Computed values

At the r²SCAN+rVV10 level, C₉H₇N₃ [P1̄] shows an average atomic basin volume of carbon from Bader analysis of 10.3 Å³, an average atomic basin volume of hydrogen from Bader analysis of 6.0 Å³ and an average atomic basin volume of nitrogen from Bader analysis of 18.1 Å³.
According to r²SCAN, Hf₂CuGa₃ [Cm] has an average atomic basin volume of hafnium from Bader analysis of 15.3 Å³, an average atomic basin volume of copper from Bader analysis of 15.2 Å³ and an average atomic basin volume of gallium from Bader analysis of 17.5 Å³.